Calculated properties

Q: What does MACE-MPA-0 (machine-learned potential) give for PtAg5 (P-3m1) (remark: without LO-TO splitting)?
A: The highest zone-center phonon frequency is 153 cm⁻¹.

Q: What does DFT-PBE give for anti-Ruddlesden-Popper Ca4Sb2O (remark: without LO-TO splitting)?
A: The highest zone-center phonon frequency is 325 cm⁻¹.

Task: estimate the PET-OMat-S (machine-learned potential) result for Ag6S2HCl (#5) (remark: without LO-TO splitting).
Answer: highest zone-center phonon frequency 1196 cm⁻¹

Q: What does SevenNet-0 (machine-learned potential) give for Li2HfWO6 (R3) (remark: without LO-TO splitting)?
A: The highest zone-center phonon frequency is 838 cm⁻¹.